Simulation summary

Formula & Symmetry & Case & Theory & Remark & Result & experiment \\
\hline
PbSiCl6 & C2 & -2.4% uniaxial strain along [100] & HSE06@PBE & - & calculated band gap 4.52 eV & - \\
dyscrasite (Ag3Sb) & Pmm2 & +1% uniaxial strain along [001] & optB88-vdW & - & density of states within about 0.2 eV of the Fermi level 0.312 states/eV per atom; mean Fermi velocity 8.877 10⁵ m/s; energy relative to the unstrained cell 0.359 meV/atom; uniaxial stress, positive in tension 0.322 GPa & - \\
AlRuNb4C2 & P-3m1 & +4.5% shear strain between [0001] and [11-20] & r²SCAN & - & density of states within about 0.4 eV of the Fermi level 0.452 states/eV per atom; energy relative to the unstrained cell 6.553 meV/atom; shear stress 3.029 GPa & - \\
WSe2 & - & nanosheet, -1% biaxial strain in its plane & PBE & - & energy relative to the unstrained cell 3.328 meV/atom; mean in-plane stress, positive in tension -1.487 N/m & - \\
AgInAu4 & R3 & +1% biaxial strain in the (0001) plane & AM05 & - & density of states within about 0.2 eV of the Fermi level 0.308 states/eV per atom & - \\
NbBiLi2O6 & Amm2 & - & PBE & - & hole mass (harmonic mean over directions) 3.233 m_e & - \\
ordered Hf0.5Zr0.5O2 & I41/a & +1% biaxial strain in the (001) plane & TPSS & doubtful & hole mass (harmonic mean over directions) 1.484 m_e & - \\
Sn2ZrTiO6 & Amm2 & - & HSE06 & - & calculated smallest direct gap 3.173 eV & - \\
AlScO3 & R32 & -1.5% biaxial strain in the (11-20) plane & PBEsol & - & lattice constant a 5.022 Å; lattice constant c 13.36 Å; density 4.040 g/cm³; mean distance to the nearest neighbour 1.936 Å; shortest distance from O to its first shell of neighbours 1.887 Å; longest distance from O to its first shell of neighbours 2.006 Å & unstrained AlScO3 (perovskite, Pnma): density = 4.28 g/cm³ \\
Mn2CaSe3 & P-3m1 & - & r²SCAN & not the ground state & volume 22.1 Å³/atom & - \\
Ni3Fe4 & C2/m & - & PBEsol & - & mean distance from the Fe site to its first shell of neighbours 2.423 Å & - \\
In3Ru & P42/mnm & -1.5% uniaxial strain along [001] & PET-OMAD-S (machine-learned potential) & - & volume 21.9 Å³/atom & - \\
SiGe & Cm & - & PET-OMAD-S (machine-learned potential) & - & energy of formation 0.01 eV/atom & - \\
Au2Cu2InAl & P-6m2 & - & PBE & - & volume 16.2 Å³/atom & - \\
RuHfSr2O6 & I4/m & +2% biaxial strain in the (100) plane & SevenNet-0 (machine-learned potential) & - & volume 13.5 Å³/atom & - \\
AlGaSe3 & C2/m & - & PBE & - & volume 23.1 Å³/atom & - \\